Computed values

Q: What does PET-OMat-S (machine-learned potential) give for RuTaO4 [Cmmm] (remark: without LO-TO splitting)?
A: The ω_max(Γ) is 704 cm^-1.

Task: estimate the LAK result for ε-iron monosilicide.
Answer: volume per atom 11 Å^3/atom

Task: estimate the r2SCAN result for the lanthanum lutetium scandium oxide La4LuSc3O12 [P-1, no. 2].
Answer: theoretical energy band gap 4.4 eV

Q: What does HSE06@PBE give for aluminum oxide (Al2O3) [Pna21, no. 33]?
A: The theoretical energy band gap is 6.7 eV.
Experimentally, Al2O3 (phase not stated) has a band gap of 8.8 eV.